Simulation summary

According to PBEsol on HSE06 geometries, a nitrogen atom occupying a carbon lattice site adjacent to interstitial fluorine in 4H-SiC (4H polytype, charge +1, spin 1/2, on the quasi-cubic site of C, about Cs symmetry) (remark: this charge is never the stable one) has a total spin population on the C atoms of 0.37 electrons, a total spin population on the F atoms of 0.08 electrons, a total spin population on the N atoms of 0.48 electrons and a total spin population on the Si atoms of 0.07 electrons. According to PBEsol on HSE06 geometries, a carbon atom occupying an oxygen lattice site in polar orthorhombic HfO2 (Pca21) (charge -1, spin 1/2, on the O site with 4 Hf at a mean 2.18 Å, about C1 symmetry) (remark: the electron may be partly the host's own) has a total spin population on the C atoms of 0.61 electrons, a total spin population on the Hf atoms of 0.14 electrons and a total spin population on the O atoms of 0.25 electrons.